Computed values

compound, case, functional, remark, result
4-atom iron cluster on the bare (0001) face of β-Si3N4, "lowest-energy isomer identified, without surface reaction", HSE06+D3(BJ)//r2SCAN+rVV10, "the same calculation in r2SCAN+rVV10 missed its lab check; the surface is metastable, as it has a lower form", energy per atom to break the cluster up completely into isolated adatoms on the surface -0.27 eV; binding energy per atom relative to free atoms (positive = bound) 4.09 eV; reaction energy for dissociation into adsorbed fragments of 2 and 2 atoms 0.35 eV
6-atom Sb nanocluster on W(110) with O occupying threefold hollows in a (2×1) superstructure at 50% of a monolayer, "lowest-energy isomer identified, without surface reaction", RPBE, the same calculation in r2SCAN+rVV10 missed its lab check; the flat form isn't level, energy per atom to break the cluster up completely into isolated adatoms on the surface -0.26 eV; E_detach (one atom to an isolated adatom) -0.16 eV; binding energy per atom relative to free atoms (positive = bound) 2.40 eV; reaction energy for dissociation into adsorbed fragments of 3 and 3 atoms -1.29 eV